Calculated properties

When MgCu6In (space group Amm2) is calculated with DFT (r2SCAN), the volume-normalized absorption cross section of a small nanosphere in water (400–700 nm) is 25 μm²/μm³ and the volume-normalized absorption cross section of a small nanosphere in water (700–1350 nm) is 1.4 μm²/μm³.
When In3WO7 (space group P1) is calculated with r2SCAN+U, the elastic constant C11 is 254 GPa, the elastic constant C12 is 127 GPa, the elastic constant C13 is 135 GPa, the elastic constant C22 is 247 GPa, the elastic constant C23 is 128 GPa and the elastic constant C33 is 295 GPa.